Computed values

Crystal, Symmetry, Theory, Remark, Mixing enthalpy with respect to R3m Cd2SeTe and R3m Cd2STe [meV atom⁻¹]
ordered CdSe0.125S0.375Te0.5, #6, LDA, doubtful: it includes the strain energy of another functional's geometry, 0.646